Computed values

In₅N₃As₂ in No. 5 by vdW-DF2 (remark: doubtful: it includes the strain energy of another functional's geometry) -> formation enthalpy 0.11 eV per atom
AlFeGe in No. 129 by DFT-r2SCAN -> formation enthalpy -0.07 eV per atom